| Crystal | Space group | System | Functional | Remark | Surface formation energy [J/m²] |
|---|---|---|---|---|---|
| MgNaSb(101) surface | P4/nmm | t_film = 11.8 Å | PBEsol+D3(BJ) | doubtful: it includes the strain energy of another functional's geometry | 0.91 |
| ZrRuRhGa | F-43m | (110) surface, 11.0 Å film | r2SCAN+SOC | doubtful: it includes the strain energy of another functional's geometry | 2.14 |
| Mg4NiAu2 | R-3m | (10-10) surface, 5.2 Å film | r2SCAN | - | 1.17 |
| La₂Y₃(112̄0) surface | R3̄m | t_film = 7.2 Å | r2SCAN | - | 1.01 |
| GdGa2 | P6/mmm | (11-20) surface, 4.2 Å film | r2SCAN | doubtful: it includes the strain energy of another functional's geometry | 1.35 |
| NiPRh(101̄0) surface | P6̄2m | t_film = 20.4 Å | r2SCAN | - | 1.65 |
| RuPtO4 | P21/c | (010) surface, 9.0 Å film | PBEsol | - | 1.60 |
| BaPZn(010) surface | C2/m | t_film = 12.5 Å | r2SCAN+SOC | - | 0.72 |
| Cu₅GePt₄(001) surface | P1̄ | t_film = 11.5 Å | LDA | doubtful: it includes the strain energy of another functional's geometry | 2.47 |
| BaFeO6I | P312 | (11-20) surface, 5.2 Å film | PET-OMat-S+D3(BJ) (machine-learned potential) | not the ground state | 1.12 |
| Al₃Ni₂Pd(110) surface | P4/mmm | t_film = 8.2 Å | HISS | doubtful: it includes the strain energy of another functional's geometry | 1.68 |
| CrI₆TlV(112̄0) surface | P312 | t_film = 14.2 Å | LDA | doubtful: it includes the strain energy of another functional's geometry | 0.33 |
| Al₃Ge₂Mg₃Pd(101̄0) surface | P6̄2m | t_film = 11.7 Å | PBEsol | - | 0.97 |
| AuNi₃Zn₂(110) surface | P4/mmm | t_film = 7.9 Å | r2SCAN | - | 1.58 |
| Bi₄CaY₃(010) surface | P2/c | t_film = 8.8 Å | optB88-vdW | doubtful: it includes the strain energy of another functional's geometry | 0.82 |
| Sc4Ru3Ga | R-3m | (10-10) surface, 3.9 Å film | HSEsol | doubtful: it includes the strain energy of another functional's geometry | 1.96 |